Formula  System  Method  Remark  Result
gas-phase dissociative electron attachment e⁻ + HfCl3(NEt2) → HfCl2(NEt2)⁻ + Cl  -  r²SCAN-D4//ωB97X-D3(BJ)  not checked against measurements  thermochemical threshold energy at 0 K 4.70 eV
gaseous Ir(PH3)  name: (phosphine)iridium  ωB97M-V//ωB97X-D3(BJ)  -  ground-state spin multiplicity 2
amorphous Ta3N5  reaction Ta-N + HF → Ta-F + H-N of one molecule with one Ta-N bond, at one 2.11 Å bond picked for a low transition state, with the attacked Ta bonded to 7 N, and the leaving N to 3 Ta at angles of 91° and 138° to the bond  PBE0-D3(BJ) on r²SCAN+rVV10 geometries  a learned potential made the glass; the molecule splits at another bond first; the attacked bond doesn't fully break  theoretical gap of the cell at Γ (in the product) 2.97 eV
gaseous Si(OMe)3(hfac)  hfac: hexafluoroacetylacetonato  PBE0-D3(BJ)  -  dipole moment 2.11 D; HOMO energy -8.20 eV; theoretical HOMO-LUMO gap 5.56 eV; zero-point energy 517.9 kJ/mol; standard entropy at 298 K 673 J/(mol K); harmonic wavenumber of the strongest infrared band 1240 cm-1
polar o-Hf0.5Zr0.5O2 co-doped on the cation sublattice with La (12.5%) and W (6.25%)  at zero stress, single quasirandom Hf13Zr13La4W2O64 supercell without domain walls, tensor axes: 1 long axis, 3 along P (P = 0 in fluorite)  r2SCAN  not checked against measurements  elastic constant C44 66 GPa; elastic constant C55 45 GPa; elastic constant C66 89 GPa
an isolated pair of neutral I and Ba atoms  lowest electronic state found  scalar-relativistic r²SCAN  -  highest occupied orbital energy (0.35 Å apart) -3.80 eV; highest occupied orbital energy (0.4 Å apart) -3.43 eV; highest occupied orbital energy (0.45 Å apart) -4.49 eV; highest occupied orbital energy (0.5 Å apart) -7.12 eV; highest occupied orbital energy (0.6 Å apart) -5.34 eV; highest occupied orbital energy (0.7 Å apart) -4.13 eV
amorphous 2:1:1 indium-gallium-zinc oxide  O atom (bonded to 1 In, 2 Ga and 1 Zn; 2.79 Å from the defect) at an O vacancy holding one H (charge +1; as H on metal; the missing O was bonded to 2 In and 1 Ga; nearest metals In at 2.1 Å, In at 2.4 Å, Zn at 2.6 Å, Ga at 2.7 Å and Zn at 3.1 Å)  HSE06 on r²SCAN geometries  such values missed their lab check; a learned potential made the glass  quadrupole coupling C_Q of ¹⁷O 3.16 MHz
non-crystalline Ga-Zn oxide of metal composition Ga:Zn = 1:5  O atom (bonded to 4 Zn; 2.79 Å from the defect) at an O vacancy holding two H (charge 0; as two H on metals; the missing O was bonded to 4 Zn; nearest metals Zn at 1.7 Å, Zn at 1.8 Å, Zn at 2.8 Å, Zn at 2.9 Å and Zn at 3.7 Å)  LAK on r²SCAN geometries  such values missed their lab check; a learned potential made the glass  quadrupole coupling C_Q of ¹⁷O 2.21 MHz